GaSF (R3m, rhombohedral), 8 GPa | BLYP+D3(BJ) | lowest q = 0 optical phonon frequency ν_opt (minus sign if imaginary) 132.7 cm^-1
ZrSSe (P-3m1, trigonal), at the lattice parameters of PtSSe | HSE06+D3(BJ) (remark: doubtful: it relaxed to a cell whose proportions differ from the given one's by over 8%) | lowest q = 0 optical phonon frequency ν_opt (minus sign if imaginary) 89.50 cm^-1